Calculated properties

We ran LDA on a neutral phosphorus-on-arsenic antisite defect (P_As) in tetragonal As1 In4 N2 P1 (I-42m) (32-atom supercell, referenced to the pure elements) (remark: doubtful: it includes the strain energy of another functional's geometry) and found that its defect formation enthalpy ΔHf is -0.16 eV. We ran r²SCAN on a neutral lead-on-iodine antisite defect (Pb_I) (4-fold site) in tetragonal I2 Li4 Pb1 Se2 (P4/mmm) (36-atom supercell, referenced to the pure elements) (remark: doubtful: it includes the strain energy of another functional's geometry) and found that its defect formation enthalpy ΔHf is 2.75 eV. When a neutral vacancy on the cesium sublattice (V_Cs) in B2 cesium chloride (Cl-rich limit, 32-atom supercell) is calculated with GGA-PBE (remark: doubtful: it includes the strain energy of another functional's geometry), the defect formation enthalpy ΔHf is 0.52 eV. When a neutral niobium-on-molybdenum antisite defect (Nb_Mo) in hexagonal Mo1 N3 Nb2 (P-6m2) (24-atom supercell, referenced to the pure elements) is calculated with LAK (remark: doubtful: it includes the strain energy of another functional's geometry), the defect formation enthalpy ΔHf is -2.24 eV. When a neutral vacancy on the nitrogen sublattice (V_N) in hexagonal triiron nitride (Fe3N) (P6322) (N-rich limit, 24-atom supercell) is calculated with GGA-PBEsol, the defect formation enthalpy ΔHf is 1.30 eV. When a neutral cadmium-on-mercury antisite defect (Cd_Hg) in trigonal Cd1 Hg1 S4 Zn2 (P3m1) (32-atom supercell, referenced to the pure elements) is calculated with PET-MAD-S 1.6 (machine-learned potential), the defect formation enthalpy ΔHf is -1.24 eV. When a neutral tungsten-on-titanium antisite defect (W_Ti) in orthorhombic Ti1 W2 (Cmmm) (W-rich limit, 36-atom supercell) is calculated with r²SCAN (remark: doubtful: it includes the strain energy of another functional's geometry), the defect formation enthalpy ΔHf is -0.31 eV. When a neutral tin-on-tellurium antisite defect (Sn_Te) in rhombohedral Pb1 Sn1 Te2 (R-3m) (28-atom supercell, referenced to the pure elements) is calculated with LDA (remark: doubtful), the defect formation enthalpy ΔHf is 1.09 eV. We ran PET-OMat-S (machine-learned potential) on a neutral germanium-on-hafnium antisite defect (Ge_Hf) in tetragonal hafnium germanate (HfGeO4) (I41/a) (24-atom supercell, referenced to the pure elements) and found that its defect formation enthalpy ΔHf is 8.07 eV. We ran rSCAN on a neutral vacancy on the lithium sublattice (V_Li) (site 3 of 6) in hexagonal Li11 Mg1 (P-6m2) (Li-rich limit, 48-atom supercell) (remark: doubtful: it includes the strain energy of another functional's geometry) and found that its defect formation enthalpy ΔHf is 0.60 eV. We ran r²SCAN+rVV10 on a neutral vacancy on the ruthenium sublattice (V_Ru) in orthorhombic Al3 Co1 Ru2 (Cmmm) (24-atom supercell, referenced to the pure elements) and found that its defect formation enthalpy ΔHf is 1.77 eV. We ran PET-OMat-S (machine-learned potential) on a neutral vacancy on the lithium sublattice (V_Li) (6-fold site) in alpha-lithium nitride (Li-rich limit, 32-atom supercell) and found that its defect formation enthalpy ΔHf is 1.12 eV. We ran GGA-PBEsol on a neutral vacancy on the mercury sublattice (V_Hg) in tetragonal Cs1 F3 Hg1 (P4/mmm) (30-atom supercell at -1.2% equibiaxial strain parallel to (001), pure elements as reservoirs) (remark: doubtful) and found that its defect formation enthalpy ΔHf is 2.64 eV. When a neutral vacancy on the mercury sublattice (V_Hg) (next to 1 Se and 3 Te) in trigonal Cd1 Hg2 Se1 Te2 (P3m1) (24-atom supercell, referenced to the pure elements) is calculated with GGA-PBE (remark: doubtful: it includes the strain energy of another functional's geometry), the defect formation enthalpy ΔHf is 0.93 eV. We ran GGA-PBE on a neutral vacancy on the sulfur sublattice (V_S) (next to 2 Ag, 1 As and 1 Hg) in laffittite (AgHgAsS3) (36-atom supercell, referenced to the pure elements) (remark: doubtful: it includes the strain energy of another functional's geometry) and found that its defect formation enthalpy ΔHf is 1.46 eV. We ran PET-MAD-S 1.6 (machine-learned potential) on a neutral vacancy on the scandium sublattice (V_Sc) in rock-salt scandium arsenide (Fm-3m) (As-rich limit, 32-atom supercell) and found that its defect formation enthalpy ΔHf is 2.13 eV. When a neutral vacancy on the iodine sublattice (V_I) in cesium hexaiodostannate double perovskite (36-atom supercell, referenced to the pure elements) is calculated with MACE-MPA-0 (machine-learned potential), the defect formation enthalpy ΔHf is 0.61 eV. We ran LDA on a neutral aluminum-on-phosphorus antisite defect (Al_P) (next to 4 Al) in trigonal Al2 Ga1 P3 (P3m1) (24-atom supercell, referenced to the pure elements) (remark: doubtful: it includes the strain energy of another functional's geometry) and found that its defect formation enthalpy ΔHf is 3.69 eV. When a neutral vacancy on the carbon sublattice (V_C) in trigonal C2 K2 Pd1 (P-3m1) (30-atom supercell, referenced to the pure elements) is calculated with MS2 (remark: doubtful: it includes the strain energy of another functional's geometry), the defect formation enthalpy ΔHf is 3.29 eV. When a neutral vacancy on the manganese sublattice (V_Mn) in orthorhombic Co1 F4 Mn1 (Cmm2) (24-atom supercell, referenced to the pure elements) is calculated with GGA-PBE (remark: doubtful), the defect formation enthalpy ΔHf is 2.53 eV. We ran LDA on a neutral vacancy on the molybdenum sublattice (V_Mo) in hexagonal Mo1 N3 W2 (P-6m2) (24-atom supercell at +2% equibiaxial strain parallel to (0001), pure elements as reservoirs) (remark: doubtful: it includes the strain energy of another functional's geometry) and found that its defect formation enthalpy ΔHf is -0.50 eV. When a neutral vacancy on the silicon sublattice (V_Si) (site 1 of 9) in monoclinic Ge1 Si3 (Cm) (Ge-rich limit, 36-atom supercell) is calculated with GGA-PBE, the defect formation enthalpy ΔHf is 3.57 eV. We ran PET-MAD-S 1.6 (machine-learned potential) on a neutral vacancy on the lead sublattice (V_Pb) (next to 3 Ge and 1 Si) in trigonal Ge2 Pb1 Si1 (P3m1) (32-atom supercell, referenced to the pure elements) and found that its defect formation enthalpy ΔHf is 1.47 eV. We ran PBE+D3(BJ) on a neutral vacancy on the antimony sublattice (V_Sb) in L-antimony(III) oxyfluoride (24-atom supercell, referenced to the pure elements) and found that its defect formation enthalpy ΔHf is 5.49 eV.